Simulation summary

ωB97X-D3(BJ) predicts that the gas-phase insertion TaH3Cp2 + GeH2 → TaH2(GeH3)Cp2 has a Ta-H distance (reacting bond in the first reactant) of 1.77 Å, a Ta-H Mayer bond order (reacting bond in the first reactant) of 0.92 and a Hirshfeld charge on the Ta in the first reactant of 0.25 e.
ωB97X-D3(BJ) predicts that the reaction of TaH₂F₃ with H₂ to form TaH₃F₂ and HF in the gas phase has a Ta-H distance (new bond in the first product) of 1.73 Å, a Ta-H Mayer bond order (new bond in the first product) of 0.96, a Hirshfeld charge on the Ta in the first product of 0.73 e, a H-F distance (new bond in the second product) of 0.93 Å and a H-F Mayer bond order (new bond in the second product) of 0.97.